DFT results

## wurtzite AlN (P63mc), Li on Al's site next to Li on Al's site, charge -1, spin 1/2, about C1 symmetry, nucleus: N with 1 N at 1.40 Å, 2 Al at 1.93 to 1.94 Å and 1 Li at 2.03 Å, 1.4 Å from the atom with the most spin
r2SCAN on HSE06 geometries results
remark: the ground state is unsure; in a test radical the isotropic part was over 25% off the all-electron value
¹⁴N isotropic hyperfine coupling constant: 24.2 MHz
¹⁴N dipolar HFCC A_dip (A∥ = A_iso + 2A_dip): 19.6 MHz

## β-N4Si3, Pd-for-Si substitution, charge -1, spin 3/2, about Cs symmetry, nucleus: N with 2 Si at 1.66 to 1.67 Å and 1 Pd at 2.01 Å, 2.01 Å from the atom with the most spin, mean of 2 alike
HSE results
remark: the ground state is unsure
¹⁴N isotropic hyperfine coupling constant: 10.5 MHz
¹⁴N dipolar HFCC A_dip (A∥ = A_iso + 2A_dip): 3.18 MHz
¹⁴N nuclear quadrupole coupling constant: -2.17 MHz
quadrupolar asymmetry parameter ηQ: 0.58
local spin population from Voronoi analysis: 0.251 electrons
integrated s spin density inside the atomic PAW sphere: 0.013 electrons

## α-Al2O3 (R-3c), N on O's site next to Zn on Al's site, charge -1, spin 1/2, about C1 symmetry, nucleus: N with 3 Al at 1.86 to 1.94 Å and 1 Zn at 2.20 Å, part of the defect and with the most spin
r2SCAN on HSE06 geometries results
remark: in a test radical the isotropic part was over 25% off the all-electron value
¹⁴N isotropic hyperfine coupling constant: 43.2 MHz
¹⁴N dipolar HFCC A_dip (A∥ = A_iso + 2A_dip): 36.8 MHz

## BN (F-43m), vacancy of B next to interstitial H, charge +1, spin 3/2, about C3v symmetry, nucleus: N with 4 B at 1.56 to 1.57 Å, 2.41 Å from the atom with the most spin, mean of 6 alike
PBEsol on HSE06 geometries results
remark: a state with opposed spins is lower; not HSE06's ground state; not a gapped ground state in this method
¹⁴N isotropic hyperfine coupling constant: 1.86 MHz
¹⁴N dipolar HFCC A_dip (A∥ = A_iso + 2A_dip): 0.95 MHz
¹⁴N nuclear quadrupole coupling constant: 0.27 MHz
local spin population from Voronoi analysis: 0.052 electrons